DFT results

At the PBEsol level, Sb substituting for Sn (site 4 of 5) in Sn5Ge3Si4 (space group P3m1) (6.67% Sb) (remark: doubtful) shows a net spin moment of the cell of 0.299 μB and a largest spin moment on one atom of 0.024 μB.
At the r²SCAN level, a Ru-on-Nb substitution in ilmenite lithium niobate (1 in 8) shows a net spin moment of the cell of 3 μB and a largest spin moment on one atom of 1.665 μB.
According to HSE06, a Mn-on-Ti substitution in Ti2MgO4 (space group Fd-3m, no. 227) (25% Mn) has a net spin moment of the cell of 7 μB and a largest spin moment on one atom of 4.529 μB.
According to HSE06, a neutral Ga vacancy (site 3 of 6) in Ga6InAsSb6 (space group P1, no. 1) (42-atom cell) (remark: doubtful) has a net spin moment of the cell of 0.999 μB and a largest spin moment on one atom of 0.164 μB.
According to PBEsol, an Au-on-Sn substitution in GaSnF5 (space group C2/c, no. 15) (1 in 4) has a net spin moment of the cell of 1 μB and a largest spin moment on one atom of 0.470 μB.
At the MS1 level, neutral H in an interstitial position in InCa3N3 (space group P6_3/m, no. 176) (28-atom cell) shows a net spin moment of the cell of 0.938 μB and a largest spin moment on one atom of 0.045 μB.
According to r²SCAN+D3(BJ)-ATM, a neutral Zn vacancy in AlZn2LiO4 (space group I-42m, no. 121) (40-atom cell) has a net spin moment of the cell of 2 μB and a largest spin moment on one atom of 0.319 μB.
According to PBEsol, a N-on-C substitution (site 4 of 8) in TiSi7C8 (space group P3m1, no. 156) (12.5% N) (remark: doubtful) has a net spin moment of the cell of 0.111 μB and a largest spin moment on one atom of 0.059 μB.
At the PBEsol level, a Bi-on-Zn substitution in wurtzite zinc sulphide (1 in 18) (remark: doubtful: the moment doesn't fit the electron count, so bands are partly filled on this k-mesh) shows a net spin moment of the cell of 0.750 μB and a largest spin moment on one atom of 0.170 μB.
According to r²SCAN+rVV10, a Te-on-I substitution (site 3 of 3) in W2O3I4 (space group P-1, no. 2) (1 in 16) (remark: doubtful: the moment doesn't fit the electron count, so bands are partly filled on this k-mesh) has a net spin moment of the cell of 0.889 μB and a largest spin moment on one atom of 0.164 μB.
According to TASK, a Mo-on-Ga substitution in delafossite copper gallium oxide (14.3% Mo) has a net spin moment of the cell of 3 μB and a largest spin moment on one atom of 2.554 μB.
At the HSE06 level, a neutral O vacancy (site 2 of 2) in Pb2HfRuO6 (space group I4/m) (30-atom cell) shows a net spin moment of the cell of 6 μB and a largest spin moment on one atom of 1.636 μB.